the elementary step MoO(OH)(ads) + H(ads) → MoO(ads) + H₂O(ads) on tetragonal MoSi₂(112) with Si termination was studied in optB88-vdW//rev-vdW-DF2 (remark: the same calculation in rev-vdW-DF2 missed its lab check; the saddle is only one stage's, and another may be higher; DFT didn't follow the whole path), where its activation energy relative to the separately adsorbed reactants equals 1.62 eV.
Within RPBE//rev-vdW-DF2, the RhCl(CO)₂* + Al* → Rh(CO)₂* + AlCl* step on the (211) surface of Rh (remark: a lower path, on which other bonds change too, may exist) is found to have an activation energy relative to the separately adsorbed reactants of 0.14 eV.
Within rev-vdW-DF2, the CH₃CN* + O* → CH₂CN* + OH* step on the (111) surface of Ni (remark: this method missed its lab check) is found to have an activation energy relative to the separately adsorbed reactants of 1.31 eV.
Within optB88-vdW//rev-vdW-DF2, the H₂O* + F* → HF* + OH* step on the (321) surface of Mo (remark: the same calculation in rev-vdW-DF2 missed its lab check) is found to have an activation energy relative to the separately adsorbed reactants of 0.63 eV.
Within r2SCAN+rVV10//rev-vdW-DF2, Ti(C5H5)Cl3(ad) + Al(CH₃)₂Cl(ad) → Ti(C5H5)Cl2(ad) + Al(CH₃)₂Cl₂(ad) on γ-TiAl(110) (Al-terminated) (remark: the same calculation in rev-vdW-DF2 missed its lab check; the energy of spin polarization is rev-vdW-DF2's; the program warned about an electronic state; a lower minimum lies just before the saddle; only an estimate, as no saddle converged; the slab's lower magnetic state isn't used; further bonds break past the saddle) is found to have an activation energy relative to the separately adsorbed reactants of 0.10 eV.
Within RPBE//rev-vdW-DF2, Mo(NH₂)F* + H* → Mo(NH₂)* + HF* on the Mo/N-terminated β-Mo₂N(001) surface (remark: the saddle is only one stage's, and another may be higher; DFT didn't follow the whole path; the top lies below the separated reactants or products) is found to have an activation energy relative to the separately adsorbed reactants of 2.02 eV.
Within optB88-vdW//rev-vdW-DF2, the reaction WCl5* + Al* → WCl4* + AlCl* on W(110) (remark: the same calculation in rev-vdW-DF2 missed its lab check; only an estimate, as no saddle converged) is found to have an activation energy relative to the separately adsorbed reactants of 0.03 eV.
Within optB88-vdW//rev-vdW-DF2, *Al(CH₃)₂ + *TaF₅ → *Al(CH₃)₂F + *TaF₄ on Al-terminated Al₃Ta(110) (remark: the same calculation in rev-vdW-DF2 missed its lab check) is found to have an activation energy relative to the separately adsorbed reactants of 0.06 eV.
Within optB88-vdW//rev-vdW-DF2, the reaction NiCp2* + H* → Ni(Cp)* + CpH* on Ni/Si-terminated NiSi(111) (remark: the same calculation in rev-vdW-DF2 missed its lab check; the surface itself rearranges; the saddle is only one stage's, and another may be higher; DFT didn't follow the whole path) is found to have an activation energy relative to the separately adsorbed reactants of 1.86 eV.
Within optB88-vdW//rev-vdW-DF2, the reaction NbF₅* + Si* → NbF₄* + SiF* on Si-terminated NbSi₂(101̄2) (remark: the same calculation in rev-vdW-DF2 missed its lab check) is found to have an activation energy relative to the separately adsorbed reactants of 0.73 eV.
*AlH(CH₃)₂ + *TiBr₄ → *AlH(CH₃)₂Br + *TiBr₃ on Al-terminated Al₃Ti(110) was studied in RPBE//rev-vdW-DF2 (remark: the program warned about an electronic state), where its activation energy relative to the separately adsorbed reactants equals 0.44 eV.
Within rev-vdW-DF2, the reaction Ru(CH2CHCH2)2(cod)* + O* → Ru(CH2CHCH2)(CH2CCH2)(cod)* + OH* on Ru(0001) (cod: 1,5-cyclooctadiene) (remark: this method missed its lab check) is found to have an activation energy relative to the separately adsorbed reactants of 1.36 eV.
Within r2SCAN+rVV10//rev-vdW-DF2, the reaction CuI* + Al* → AlI* + Cu* on Al-terminated θ-CuAl2(001) (remark: the same calculation in rev-vdW-DF2 missed its lab check; the saddle is only one stage's, and another may be higher; a lower minimum lies just before the saddle; DFT didn't follow the whole path; the top lies below the separated reactants or products) is found to have an activation energy relative to the separately adsorbed reactants of 0.28 eV.
the Ir(CH₂CHCH₂)(CO)₃* + O* → Ir(CO)₃* + CH₂CH(CH₂)O* step on the (211) surface of Ir was studied in rev-vdW-DF2 (remark: this method missed its lab check; the barrier may be far too high, as the path may not begin at the reactant's lowest pose; only an estimate, as no saddle converged; further bonds break past the saddle), where its activation energy relative to the separately adsorbed reactants equals 1.46 eV.
H transfer from N₂H₄* to iPr-amd* to form HiPr-amd* and NH₂NH* on Cu(111) (HiPr-amd: N,N'-diisopropylacetamidine, iPr-amd: N,N'-diisopropylacetamidinate) was studied in rev-vdW-DF2 (remark: this method missed its lab check), where its activation energy relative to the separately adsorbed reactants equals 0.56 eV.
Within r2SCAN+rVV10//rev-vdW-DF2, the reaction SiN(CH3)2* + H* → HN(CH3)2* + Si* on Si-terminated TiSi(210) (axes b < c < a) (remark: the same calculation in rev-vdW-DF2 missed its lab check; the saddle is only one stage's, and another may be higher; DFT didn't follow the whole path) is found to have an activation energy relative to the separately adsorbed reactants of 1.21 eV.
the reaction Al(CH3CH(CH2)CH3)3Cl* + Rh(CO)2* → Al(CH3CH(CH2)CH3)2Cl* + Rh(CH3CH(CH2)CH3)(CO)2* on Al/Rh-terminated RhAl(110) was studied in optB88-vdW//rev-vdW-DF2 (remark: the same calculation in rev-vdW-DF2 missed its lab check), where its activation energy relative to the separately adsorbed reactants equals 0.57 eV.
the reaction TiCl4* + SiH3* → TiCl3* + SiH3Cl* on Si-terminated C49-TiSi2(021) (axes a < c < b) was studied in r2SCAN+rVV10//rev-vdW-DF2 (remark: the same calculation in rev-vdW-DF2 missed its lab check; a lower minimum lies just before the saddle; DFT didn't follow the whole path), where its activation energy relative to the separately adsorbed reactants equals 0.83 eV.
the surface reaction SiN(CH₃)₂* + H* → HN(CH₃)₂* + Si* on the Co/Si-terminated CoSi(100) surface was studied in r2SCAN+rVV10//rev-vdW-DF2 (remark: the same calculation in rev-vdW-DF2 missed its lab check; the saddle is only one stage's, and another may be higher; DFT didn't follow the whole path; the slab's lower magnetic state isn't used), where its activation energy relative to the separately adsorbed reactants equals 0.84 eV.
Within RPBE//rev-vdW-DF2, the step in which surface-bound Al(CH₃CH(CH₂)CH₃)3 and IrCl(CO)₃ react to leave Al(CH₃CH(CH₂)CH₃)3Cl and Ir(CO)₃ bound to the (110) face of IrAl terminated by aluminum and iridium (remark: only an estimate, as no saddle converged) is found to have an activation energy relative to the separately adsorbed reactants of 0.52 eV.
the reaction RhCl(CO)2* + H* → Rh(CO)2* + HCl* on Si-terminated MnP-type RhSi(011) (axes b < a < c) was studied in r2SCAN+rVV10//rev-vdW-DF2 (remark: the same calculation in rev-vdW-DF2 missed its lab check), where its activation energy relative to the separately adsorbed reactants equals 1.59 eV.
the C₂H₂* + O* → CHC* + OH* step on the (111) surface of Pt was studied in r2SCAN+rVV10//rev-vdW-DF2 (remark: the same calculation in rev-vdW-DF2 missed its lab check), where its activation energy relative to the separately adsorbed reactants equals 1.57 eV.
the reaction CH2* + O* → CH* + OH* on Co(0001) was studied in optB88-vdW//rev-vdW-DF2 (remark: the same calculation in rev-vdW-DF2 missed its lab check), where its activation energy relative to the separately adsorbed reactants equals 1.14 eV.
Within RPBE//rev-vdW-DF2, the RuO₃(OH)* + H* -> RuO₃* + H₂O* step on the Ru/Si-terminated CsCl-type RuSi(110) slab (remark: the saddle is only one stage's, and another may be higher; DFT didn't follow the whole path; a reactant or product has no intact minimum) is found to have an activation energy relative to the separately adsorbed reactants of 1.85 eV.